{"formula": "CoCp(CO)2 adsorbed on Si-terminated CoSi2(111) precovered with 6.1 I per nm²", "case": "1.49 nm² cell", "xc": "r2SCAN+rVV10//rev-vdW-DF2", "remark": "the same calculation in rev-vdW-DF2 missed its lab check on clean surfaces; the search may have missed a lower arrangement of the layer", "E_ad (negative = bound) [eV]": -0.59}
{"formula": "Al(C2H5)3* on Al/Ni-terminated NiAl(110) bearing 1.2 pre-adsorbed N,N′-diisopropylacetamidinate (iPr-amd) ligands per nm²", "case": "1.64 nm² cell, iPr-amd: N,N'-diisopropylacetamidinate", "xc": "RPBE//rev-vdW-DF2", "remark": "the same calculation in rev-vdW-DF2 missed its lab check on clean surfaces; the layer rearranges into a higher form than its reference, and a lower one may exist", "E_ad (negative = bound) [eV]": 1.55}
{"formula": "OH adsorbed on AlN(0001) with 3/4 ML F (three F per four top Al atoms)", "case": "associative (non-dissociative) adsorption at 1.00 nm⁻²", "xc": "ωB97M-V//r2SCAN+rVV10", "remark": "not checked against measurements; the slab has an unscreened polarization field; a bond of the surface opens", "energy of adsorption, negative when adsorption is favorable [eV]": -2.33}
{"formula": "H2O on Ru(0001) with 2.9 preadsorbed PF3 per nm²", "case": "periodic surface cell of 1.02 square nanometres", "xc": "rev-vdW-DF2", "remark": "this method missed its lab check on clean surfaces", "E_ad (negative = bound) [eV]": -0.74, "change in adsorbate binding energy from the clean surface (positive = weakened, negative = strengthened) [eV]": -0.13}
{"formula": "SiH3N(CH3)2 adsorbed on Si-terminated PtSi(011) (axes b < a < c) precovered with 5.1 F per nm²", "case": "periodic surface cell of 1.58 square nanometres", "xc": "RPBE//rev-vdW-DF2", "remark": "the same calculation in rev-vdW-DF2 missed its lab check on clean surfaces", "E_ad (negative = bound) [eV]": 0.10, "change in adsorbate binding energy from the clean surface (positive = weakened, negative = strengthened) [eV]": 0.41}
{"formula": "TiCpCl3 adsorbed on Si-terminated C54-TiSi2(111) precovered with 17.6 Ti per nm²", "case": "periodic surface cell of 1.36 square nanometres", "xc": "rev-vdW-DF2", "remark": "this method missed its lab check on clean surfaces; the program warned about an electronic state; an adsorbed state may be short-lived; it may split as it lands", "E_ad (negative = bound) [eV]": -4.59}
{"formula": "adsorbed MeCpPtMe3 on an adsorbate-free Cu(100) surface", "case": "associative (non-dissociative) adsorption at 0.99 nm⁻²", "xc": "r2SCAN+rVV10", "remark": "this method missed its lab check; partly dissociated, with a bond stretched by over 18%", "energy of adsorption, negative when adsorption is favorable [eV]": -1.65}
{"formula": "Cl_ad on the Si-terminated Mo3Si(110) slab already carrying 5.9 O adatoms per nm²", "case": "periodic surface cell of 1.35 square nanometres", "xc": "RPBE//rev-vdW-DF2", "remark": "the same calculation in rev-vdW-DF2 missed its lab check on clean surfaces", "E_ad (negative = bound) [eV]": -2.94, "change in adsorbate binding energy from the clean surface (positive = weakened, negative = strengthened) [eV]": -0.07}
{"formula": "SiH2I2 on clean β-Si3N4(0001)", "case": "associative (non-dissociative) adsorption at 0.67 nm⁻²", "xc": "r2SCAN+rVV10", "remark": "not checked against measurements; the surface is metastable, as it has a lower form; at best metastable, as a reacted form is lower in r2SCAN+rVV10", "energy of adsorption, negative when adsorption is favorable [eV]": -1.47}
{"formula": "CO adsorbed on InP(100)-(2×2), ending in P dimers with one H each", "case": "coverage 0.72 per nm², intact", "xc": "r2SCAN+rVV10", "remark": "not checked against measurements; at best metastable, as a reacted form is lower in r2SCAN+rVV10; a bond of the surface opens", "energy of adsorption, negative when adsorption is favorable [eV]": -0.24}
{"formula": "(CH3)2NNH2 on Mo(110) with 4.5 preadsorbed N(CH3)2 per nm²", "case": "periodic surface cell of 1.12 square nanometres", "xc": "RPBE//rev-vdW-DF2", "remark": "the same calculation in rev-vdW-DF2 missed its lab check on clean surfaces; the layer rearranges into a higher form than its reference, and a lower one may exist", "E_ad (negative = bound) [eV]": 1.03, "change in adsorbate binding energy from the clean surface (positive = weakened, negative = strengthened) [eV]": 1.65}
{"formula": "adsorbed CH3N(CH3)CH2C(CH3)O on the Ni-terminated δ-phase Ni2Si(100) slab (lattice parameters b < a < c) with a preadsorbed Si coverage of 15.3 nm⁻²", "case": "periodic surface cell of 1.05 square nanometres", "xc": "r2SCAN+rVV10//rev-vdW-DF2", "remark": "the same calculation in rev-vdW-DF2 missed its lab check on clean surfaces; the surface itself rearranges", "E_ad (negative = bound) [eV]": -2.39, "change in adsorbate binding energy from the clean surface (positive = weakened, negative = strengthened) [eV]": -0.04}
{"formula": "AsH3 on the fluorinated rutile TiO2(110) surface carrying 5.2 terminal and 5.2 bridging F atoms per nm²", "case": "associative (non-dissociative) adsorption at 0.87 nm⁻²", "xc": "rev-vdW-DF2//r2SCAN+rVV10", "remark": "not checked against measurements; depends on the slab's thickness; the surface is metastable, as it has a lower form", "energy of adsorption, negative when adsorption is favorable [eV]": -0.16}
{"formula": "Ti(NMe2)4 adsorbed on hydroxylated bixbyite In2O3(111), with 3.4 bridging OH per nm²", "case": "coverage 0.56 per nm², intact", "xc": "RPBE-D3//r2SCAN+rVV10", "remark": "not checked against measurements; a bond of the surface opens", "energy of adsorption, negative when adsorption is favorable [eV]": -1.20}
{"formula": "SiH3N(CH3)2* on Si-terminated NbSi2(10-12) precovered with 13.7 Si*/nm²", "case": "periodic surface cell of 1.53 square nanometres", "xc": "optB88-vdW//rev-vdW-DF2", "remark": "the same calculation in rev-vdW-DF2 missed its lab check on clean surfaces; the surface itself rearranges; the layer has a lower arrangement that the search missed", "E_ad (negative = bound) [eV]": -1.03}
{"formula": "cyclo[CH(SiI3)CHCHCHCH](ads) on Ti5Si3(0001), Si/Ti-terminated", "xc": "RPBE//rev-vdW-DF2", "remark": "the same calculation in rev-vdW-DF2 missed its lab check; the program warned about an electronic state; some starts fell apart, so it may be short-lived", "E_ad (negative = bound) [eV]": -0.52, "formation energy relative to HI(g), SiH4(g), CH4(g) and H2(g) [eV]": 4.36}
{"formula": "W(NtBu)2(NMe2)2 adsorbed on bare In0.5Ga0.5As(110)", "case": "associative (non-dissociative) adsorption at 0.51 nm⁻²", "xc": "ωB97M-V//r2SCAN+rVV10", "remark": "the same calculation in r2SCAN+rVV10 missed its lab check; the alloy is an ordered stand-in", "energy of adsorption, negative when adsorption is favorable [eV]": -1.71}
{"formula": "MeOH adsorbed on bare rutile GeO2(110)", "case": "associative (non-dissociative) adsorption at 0.93 nm⁻²", "xc": "r2SCAN+rVV10", "remark": "depends on the slab's thickness", "energy of adsorption, negative when adsorption is favorable [eV]": -1.75}
{"formula": "CH3C(O)CHCCH2 adsorbed on the Al/Ru-terminated RuAl(110) surface", "xc": "rev-vdW-DF2", "remark": "this method missed its lab check", "E_ad (negative = bound) [eV]": -3.30, "formation energy (gas-phase references: CH4, H2O, H2) [eV]": 3.97}
{"formula": "HCOOH on Ir(100)", "xc": "optB88-vdW//rev-vdW-DF2", "remark": "the same calculation in rev-vdW-DF2 missed its lab check", "E_ad (negative = bound) [eV]": -0.87, "formation energy (gas-phase references: H2O, CH4, H2) [eV]": 1.04}
{"formula": "EtSH adsorbed on GaN(10-10), with one F on each top Ga and one H on each top N", "case": "associative (non-dissociative) adsorption at 1.01 nm⁻²", "xc": "rev-vdW-DF2//r2SCAN+rVV10", "remark": "not checked against measurements", "energy of adsorption, negative when adsorption is favorable [eV]": -0.63}
{"formula": "AlMe2(OiPr) adsorbed on Ge(100)-(2×1), with one Cl on each dimer atom", "case": "associative (non-dissociative) adsorption at 0.78 nm⁻²", "xc": "RPBE-D3//r2SCAN+rVV10", "remark": "not checked against measurements; counts from the monomer, though the vapour can be largely dimers; at best metastable, as a reacted form is lower in r2SCAN+rVV10", "energy of adsorption, negative when adsorption is favorable [eV]": -0.40}
{"formula": "monatomic fluorine adsorbed on the Si-terminated (112) facet of tetragonal-phase WSi2 after adsorption of 12.9 oxygen atoms per square nanometer", "case": "periodic surface cell of 1.24 square nanometres", "xc": "rev-vdW-DF2", "remark": "this method missed its lab check on clean surfaces; the surface itself rearranges; may include a further rebuilding of the surface", "E_ad (negative = bound) [eV]": -5.79, "change in adsorbate binding energy from the clean surface (positive = weakened, negative = strengthened) [eV]": -0.13}
{"formula": "MoCl5 on tetragonal MoSi2(112), Si-terminated, precovered with CH3 (6.5 nm⁻²)", "case": "periodic surface cell of 1.24 square nanometres", "xc": "rev-vdW-DF2", "remark": "this method missed its lab check on clean surfaces; the surface itself rearranges; includes a transfer of charge that depends on the cell, and is probably overstated; it may split as it lands; the layer has a lower arrangement that the search missed; may include a further rebuilding of the surface", "E_ad (negative = bound) [eV]": -1.28}